Simulation summary

- hydroxylated α-Al2O3(0001), with 15.3 bridging OH per nm², Ru atom (in C7H9Ru; bonded to 5 C, and to 3 O of the surface) of the adsorbed product of the step O-H* + Ru(EtCp)2 → O-Ru(EtCp)* + EtCpH, coverage 0.73 per nm²: HSE06 ΔSCF on r2SCAN+rVV10 geometries (remark: not checked against measurements; the product may have lower forms; less sure for a transition metal in a compound) core-level Ru 3d5/2 binding-energy shift (relative to Ru bonded to 10 C in gaseous Ru(EtCp)2) -1.04 eV
- bare RuAl(110), surface Ru atom (bonded to 6 Al and 4 Ru, and to Cl of the adsorbate; 0.1 Å above the adsorbate-free surface's top heavy atom; one of 5 alike) beside reacted TiCl4 (split into Cl3Ti (on Al and Ru) and Cl (on Al and Ru)), coverage 1.00 per nm²: r2SCAN ΔSCF on r2SCAN+rVV10 geometries (remark: its lab check passed, but had no case like this; other products may be lower) core-level Ru 3d5/2 binding-energy shift (relative to the substrate's own line) -0.03 eV, initial-state part of the Ru 3d5/2 shift (relative to the substrate's own line) 0.14 eV, final-state (screening) part of the Ru 3d5/2 shift (relative to the substrate's own line) -0.17 eV
- α-cristobalite SiO2(101) slab with single (Q3) silanols at a coverage of 4.9 nm⁻², Ru atom (in C2HO3Ru; bonded to 2 C and O, and to 2 O of the surface) of the adsorbed product of the step O-Ru(C5H5)(CO)2* + H2O → O-Ru(OH)(CO)2* + CpH (earlier: RuCpEt(CO)2 binds at O-H and loses Et as C2H6), coverage 0.61 per nm²: r2SCAN ΔSCF on r2SCAN+rVV10 geometries (remark: not checked against measurements; the product may have lower forms; less sure for a transition metal in a compound) core-level Ru 3d5/2 binding-energy shift (relative to Ru bonded to 8 C in gaseous RuCpEt(CO)2) 2.20 eV, initial-state part of the Ru 3d5/2 shift (relative to Ru bonded to 8 C in gaseous RuCpEt(CO)2) 2.24 eV, final-state (screening) part of the Ru 3d5/2 shift (relative to Ru bonded to 8 C in gaseous RuCpEt(CO)2) -0.04 eV
- clean (111) surface of copper, Ru atom (in C8H8O2Ru; bonded to 6 C, and to 3 Cu of the surface) of reacted tricarbonyl(1,3-cyclohexadiene)ruthenium (split into C8H8O2Ru (on Cu) and CO (on Cu)), coverage 1.14 per nm²: RPBE ΔSCF on r2SCAN+rVV10 geometries (remark: not checked against measurements; other products may be lower; less sure for a transition metal in a compound) core-level Ru 3d5/2 binding-energy shift (relative to Ru bonded to 7 C in gaseous Ru(chd)(CO)3, after adding the adsorbate-free surface's work function) -2.15 eV